First-principles data

ordered Si0.5Ge0.5 (C2/m) (under biaxial strain of -0.75% in the (100) plane) was studied in PBEsol, where its calculated minimum direct energy gap equals 0.609 eV.
Al2GaInO6 (R3) ([11-20] axis strained uniaxially by -1.6%) was studied in HSE06@PBE, where its calculated minimum direct energy gap equals 4.821 eV.